When a (100)-oriented surface of Al9Ir3Gd2 (Cmcm, No. 63) (GdIrAl2 termination above Al) is calculated with DFT-r2SCAN, the isotropic part of the surface stress tensor (positive for tension) is 1.6 N/m. When a (110)-oriented surface of InTiZr2N (P4/mmm, No. 123) (a half-occupied layer of Zr termination above TiInN) is calculated with DFT-r2SCAN, the isotropic part of the surface stress tensor (positive for tension) is 0.6 N/m. When a (10-11)-oriented surface of Ni7Co2 (P-31m, No. 162) (CoNi2 termination above 3 Ni) is calculated with DFT-r2SCAN, the isotropic part of the surface stress tensor (positive for tension) is 1.6 N/m. We ran DFT-r2SCAN on a (001)-oriented surface of AgBa2Si3 (Fddd, No. 70) (a half-occupied layer of Ba termination above AgSi3) and found that its isotropic part of the surface stress tensor (positive for tension) is 0.4 N/m. When the (102) surface of LaRhAl6 (P4/mmm) (ending in Al over 2 Al) is calculated with DFT-r2SCAN, the isotropic part of the surface stress tensor (positive for tension) is -0.1 N/m. We ran DFT-r2SCAN on the (111) surface of Sc6Mg2N (Fm-3m) (ending in Sc3Mg over N) and found that its isotropic part of the surface stress tensor (positive for tension) is 0.6 N/m. When a (001)-oriented surface of BiSr2 (I4/mmm, No. 139) (Sr termination above Bi) is calculated with r²SCAN+rVV10, the isotropic part of the surface stress tensor (positive for tension) is 0.7 N/m. When a (110)-oriented surface of TiZr3O (Pm-3m, No. 221) (a half-occupied layer of Zr termination above ZrTiO) is calculated with DFT-r2SCAN, the isotropic part of the surface stress tensor (positive for tension) is 1.9 N/m. When a (011)-oriented surface of La5N4F (Immm, No. 71) (a half-occupied layer of F termination above La) is calculated with DFT-r2SCAN, the isotropic part of the surface stress tensor (positive for tension) is 1.4 N/m. We ran DFT-r2SCAN on a (001)-oriented surface of Ca2PN3 (Cmce, No. 64) (N termination above Ca) and found that its isotropic part of the surface stress tensor (positive for tension) is 1.7 N/m. When the (100) surface of CaMg2Pt (Pnma) (ending in Ca over Pt) is calculated with DFT-r2SCAN, the isotropic part of the surface stress tensor (positive for tension) is 0.2 N/m. We ran DFT-r2SCAN on the (001) surface of LaPd6Bi (P4/mmm) (ending in half a plane of PdBi over 2 Pd) and found that its isotropic part of the surface stress tensor (positive for tension) is 1.0 N/m. We ran DFT-r2SCAN on the (001) surface of Na2Pd3O4 (Immm) (ending in Na over 2 O) (remark: The ionisation energy lies outside the usual range, so it may be wrong) and found that its isotropic part of the surface stress tensor (positive for tension) is 0.0 N/m. We ran r²SCAN+rVV10 on a (101)-oriented surface of barium ditelluride (I4/mcm, No. 140) (Te termination above Ba) and found that its isotropic part of the surface stress tensor (positive for tension) is 0.4 N/m. When a (001)-oriented surface of Ga2Co3Fe (P4/mmm, No. 123) (a half-occupied layer of Co termination above Ga, Co and Fe) is calculated with DFT-r2SCAN, the isotropic part of the surface stress tensor (positive for tension) is 0.8 N/m. We ran r²SCAN+rVV10 on the (10-1) surface of Ba2GeTe2S2 (P21/m) (ending in Ba over Te and 2 S) and found that its isotropic part of the surface stress tensor (positive for tension) is 0.1 N/m. We ran DFT-r2SCAN on a (112)-oriented surface of Ga4NiCa (Cmcm, No. 63) (Ga termination above Ni) and found that its isotropic part of the surface stress tensor (positive for tension) is 0.8 N/m. We ran r²SCAN+rVV10 on the (11-2) surface of Y6Si2TeSe3 (C2/m) (ending in Y6Si2TeSe3 over Y6Si2TeSe3) and found that its isotropic part of the surface stress tensor (positive for tension) is 1.2 N/m. We ran DFT-r2SCAN on the (110) surface of PdSb2 (Pa-3) (ending in half a plane of Sb over PdSb) and found that its isotropic part of the surface stress tensor (positive for tension) is -0.3 N/m. When the (101) surface of L10 CoPt (P4/mmm) (ending in CoPt over CoPt) is calculated with DFT-r2SCAN, the isotropic part of the surface stress tensor (positive for tension) is 2.5 N/m. We ran DFT-r2SCAN on a (110)-oriented surface of ReNiBa2O6 (Fm-3m, No. 225) (2 O termination above Ba2NiReO2) and found that its isotropic part of the surface stress tensor (positive for tension) is -0.2 N/m. When a (100)-oriented surface of RhNb (P4/mmm, No. 123) (a half-occupied layer of Rh termination above Nb) is calculated with DFT-r2SCAN, the isotropic part of the surface stress tensor (positive for tension) is 1.7 N/m. We ran r²SCAN+U on a (100)-oriented surface of V4NiCuO12 (C2, No. 5) (4 O termination above 2 V and O) and found that its isotropic part of the surface stress tensor (positive for tension) is 0.8 N/m. We ran DFT-r2SCAN on a (010)-oriented surface of CoFe5 (Cmmm, No. 65) (2 Fe termination above FeCo) and found that its isotropic part of the surface stress tensor (positive for tension) is 1.9 N/m. When a (110)-oriented surface of fcc indium (a half-occupied layer of In termination above In) is calculated with DFT-r2SCAN, the isotropic part of the surface stress tensor (positive for tension) is 0.3 N/m. We ran DFT-r2SCAN on a (211)-oriented surface of rubidium auride (Pm-3m, No. 221) (RbAu termination above RbAu) and found that its isotropic part of the surface stress tensor (positive for tension) is 0.1 N/m. When a (111)-oriented surface of ZnCu2Ni (P4/mmm, No. 123) (ZnCu2Ni termination above ZnCu2Ni) is calculated with DFT-r2SCAN, the isotropic part of the surface stress tensor (positive for tension) is 2.1 N/m. We ran DFT-r2SCAN on a (101)-oriented surface of ZnZr2 (I4/mmm, No. 139) (Zr termination above Zn) and found that its isotropic part of the surface stress tensor (positive for tension) is 3.1 N/m. We ran DFT-r2SCAN on a (100)-oriented surface of Al2Rh3Mg (P4/mmm, No. 123) (a half-occupied layer of Rh termination above MgAl2) and found that its isotropic part of the surface stress tensor (positive for tension) is 1.2 N/m. When a (101)-oriented surface of CoFe3 (Immm, No. 71) (a half-occupied layer of Fe termination above Fe and Co) is calculated with DFT-r2SCAN, the isotropic part of the surface stress tensor (positive for tension) is 2.5 N/m. When a (001)-oriented surface of Bi2Ag4O5 (Pnna, No. 52) (Bi2O2 termination above Ag (out of AgO), O (out of AgO) and 2 O) is calculated with DFT-r2SCAN, the isotropic part of the surface stress tensor (positive for tension) is 0.3 N/m. When a (0001)-oriented surface of Y5Si3 (P6_3/mcm, No. 193) (a half-occupied layer of Y termination above Y3Si3) is calculated with DFT-r2SCAN, the isotropic part of the surface stress tensor (positive for tension) is 0.0 N/m.